Simulation summary

[r²SCAN+rVV10] WMo3Te2Se6 (P-6m2), at a temperature of 600 K: phonon frequency at 50% of cumulative κ_lat (grain size 100 nm) = 76 cm^-1, phonon frequency at 90% of cumulative κ_lat (grain size 100 nm) = 126 cm^-1
[r²SCAN] SrRuIrO6 (P312), at 300 K: 50% thermal conductivity accumulation frequency = 62 cm^-1, 90% thermal conductivity accumulation frequency = 158 cm^-1
[r²SCAN] Na4MgSi2Se6 (C2): enthalpy of formation = -1.1 eV per atom
[r²SCAN+rVV10] chalcopyrite In0.5Al0.5As: orientation-averaged linear CTE (1000 K) = 5.6 ppm/°C, orientation-averaged linear CTE (1300 K) = 5.6 ppm/°C
[r²SCAN+rVV10] cesium zinc sulfide (Cs2Zn3S4) (Ibam): root-mean-square displacement of Cs along one axis at 298 K = 0.133 Å, root-mean-square displacement of Zn along one axis at 298 K = 0.112 Å, root-mean-square displacement of S along one axis at 298 K = 0.107 Å
[r²SCAN] CaZnSn intermetallic (P63mc): root-mean-square displacement of calcium along the c axis at 298 K = 0.096 Å, square root of the mean-square displacement (MSD) of Ca along an axis normal to c at 298 K = 0.103 Å, root-mean-square displacement of zinc along the c axis at 298 K = 0.135 Å, square root of the mean-square displacement (MSD) of Zn along an axis normal to c at 298 K = 0.096 Å, root-mean-square displacement of tin along the c axis at 298 K = 0.096 Å, square root of the mean-square displacement (MSD) of Sn along an axis normal to c at 298 K = 0.085 Å
[r²SCAN] alpha-CaZn2(PO4)2: phonon cut-off frequency ν_max = 1195 cm^-1, highest zone-center longitudinal optical phonon frequency = 1195 cm^-1, phonon band center = 457 cm^-1, equivalent Debye temperature for the first phonon frequency moment = 877 K, width of the widest forbidden frequency range between phonon bands = 260 cm^-1, vibrational zero-point energy = 85.0 meV atom⁻¹
[r²SCAN] Cd4Be3Si3O12S (P-43n): root-mean-square displacement of Cd along one axis at 298 K = 0.091 Å, root-mean-square displacement of Be along one axis at 298 K = 0.080 Å, root-mean-square displacement of Si along one axis at 298 K = 0.068 Å, root-mean-square displacement of O along one axis at 298 K = 0.090 Å, root-mean-square displacement of S along one axis at 298 K = 0.091 Å
[r²SCAN] MgP6N12H4 (Cmce): vibrational frequency with the highest IR intensity = 1061 cm^-1, infrared intensity IIR of the strongest IR-active phonon = 3398 km/mol, sum of infrared (IR) band intensities = 27163 km/mol, ωLO,max = 3394 cm^-1
[r²SCAN] MgIn3 intermetallic (Pm-3m): superconducting transition temperature for μ* = 0.10 = 1.7 K, superconducting transition temperature for μ* = 0.16 = 0.66 K
[r²SCAN with spin–orbit coupling] Tl2HgSnSe4 (I-42m) (remark: The undoped crystal's own electrons and holes change the coefficient by 10 μV/K or more up to 10¹⁹ per cm³ at 900 K, and the second set's often at heavier doping and lower temperature too. Those values hang on the gap, and on giving electrons and holes the same relaxation time. r2SCAN usually makes a gap too narrow. HSE06 gives these bands a gap of 0.91 eV): intrinsic conductivity per unit relaxation time (σ/τ) at T = 600 K = 0.0040 ×10¹⁸ per Ω m s, intrinsic conductivity per unit relaxation time (σ/τ) at T = 900 K = 0.083 ×10¹⁸ per Ω m s
[r²SCAN+rVV10] FrZnI3 (Cmc21), at 300 K: a-axis lattice thermal conductivity of a single 100 nm grain = 0.26 W/mK, grain-interior phonon thermal conductivity parallel to b at 100 nm grain size = 0.13 W/mK, κL along c in a single 100 nm grain = 0.26 W/mK